Pb migration along the O–Ge–O path (Ge substituting for Si⁴⁺) at the Si(111)/SiO2 interface (model A, around site 1, Si–O–Si angles of 117° and 117°) | HSE06 (CP2K, on a learned potential's structure, mesh: 2) | defect formation energy relative to the atom in c-Si 0.28 eV
O-covered Mo(110) prepared by dosing 3 L of O2 at 350 K | kinetic Monte Carlo on the mean of r2SCAN and BEEF-vdW | oxygen coverage θO 0.30 ML
oxygen on Pd(111) at +10% strain | HSE06 (our DFT code, free layers: 2, layers: 4) | E_ads(O) at 1/4 ML -1.04 eV | Φ(1/4 ML) − Φ(clean) 0.71 eV
B for Ge in the film (site 1, with 5 Ti and 1 Ge as neighbours) at a contact of amorphous Ti0.50(Si,Ge)0.50 on Si0.5Ge0.5, sample 13 | r2SCAN (VASP, relaxed) | segregation energy ΔE_seg vs. bulk -0.14 eV | change in electron barrier height (ΔΦB,n) 0.128 eV | dopant-induced volume change 0.877 Å^3
C jump along Si(0)-Si(2+)-O in model A of the SiO2/Si(001) interface (entry 20, with Si-Si bond length 2.36 Å and Si-O-Si bond angle 139°) | HSE06 | diffusion barrier 1.51 eV
P substituting for Si in the film (site 24, 7 Ti and 2 Si neighbors) of the amorphous Ti0.50Si0.50/Si contact (wide sample 6) | r2SCAN (our DFT code, unrelaxed) | segregation energy ΔE_seg vs. bulk -1.00 eV | change in electron barrier height (ΔΦB,n) -0.008 eV
Si migration along the Si¹⁺–O–Si⁴⁺ path at the Si(110)/SiO2 interface under -0.1% strain (model A, across 8, ∠Si–O–Si = 135°) | HSE06 (CP2K, on a learned potential's structure) | defect formation energy relative to the atom in c-Si 2.74 eV | diffusion barrier 1.91 eV
O_ads on Pd(111) covered with one monolayer of Os (strain = +9.8%) | the mean of r2SCAN and BEEF-vdW | E_ads(O) at 1/4 ML -3.88 eV | ν⊥(O) at 1/4 ML 457 1/cm | surface–subsurface layer swap energy with adsorbed O 0.54 eV atom⁻¹
substitutional antimony impurity at the amorphous-Ti0.50Si0.50-on-Si contact (sample 11, atomic plane 2, Si site 4, first shell of 3 Ti and 2 Si) | HSE06 (our DFT code, unrelaxed, k points: 2, spin orbit: False) | segregation energy ΔE_seg vs. bulk -1.97 eV | change in electron barrier height (ΔΦB,n) -0.127 eV
substitutional selenium impurity at the amorphous-Ti0.50Si0.50-on-Si contact (sample 14, atomic plane 2, Si site 2, first shell of 2 Ti and 3 Si) | r2SCAN (VASP, relaxed, force limit: 0.01) | segregation energy ΔE_seg vs. bulk -2.02 eV | change in electron barrier height (ΔΦB,n) 0.237 eV | dopant-induced volume change 14.4 Å^3
the insertion of Ge(CH3)2 into H3C-SiH3 | CCSD(T) at the basis limit | insertion barrier relative to separated reactants 77.93 kJ/mol | E(products) − E(reactants) -143.81 kJ/mol
substitutional boron impurity at the amorphous-Ti0.50Si0.50-on-Si contact (sample 7, atomic plane 2, Si site 4, first shell of 1 Ti and 4 Si) | r²SCAN | dopant-induced volume change -11.3 Å^3 | residual energy following removal of the dopant impurity 0.0022 eV | absolute residual ΔV after dopant removal 0.14 Å^3
C substituting for Si on the film side of the interface between Si and amorphous Ti0.50Si0.50 (sample 3, site 2, coordinated by 4 Ti and 4 Si) | r2SCAN (our DFT code, unrelaxed) | segregation energy ΔE_seg vs. bulk 0.14 eV | change in electron barrier height (ΔΦB,n) 0.02 eV
oxygen on a monolayer of Re on Pt(111) at -3% strain | the mean of r2SCAN and BEEF-vdW | E_ads(O) at 1/4 ML -3.25 eV | adsorption energy E_ads of the O added between 1/4 and 1/2 ML -3.18 eV | differential O chemisorption energy (1/2 → 1 ML) -2.87 eV | Φ(1/4 ML) − Φ(clean) -0.06 eV | ν⊥(O) at 1/4 ML 530 1/cm | surface–subsurface layer swap energy with adsorbed O 0.60 eV atom⁻¹
silicon contacted by amorphous Ni0.50Si0.50 (sample 4) with Se in place of Si at site 2 of plane 3 (4 neighboring Si atoms) | HSE06+SOC | segregation energy ΔE_seg vs. bulk -1.46 eV | change in electron barrier height (ΔΦB,n) -0.949 eV
silicon contacted by amorphous Ti0.50Si0.50 (sample 14) with Al in place of Si at site 1 of plane 4 (4 neighboring Si atoms) | a tunnelling model on HSE06+SOC | log10 of the specific contact resistivity in Ω·cm² -9.16